Computed values

Formula; Space group; System; Theory; Result
Y2Rh3Ge; #166; -; DFT-r2SCAN; K0 148 GPa
bismuth disulfide (BiS2); #12; V_S[0] defect; HSE06+D3; change in total supercell magnetisation on introducing a vacancy 0.00 Bohr magnetons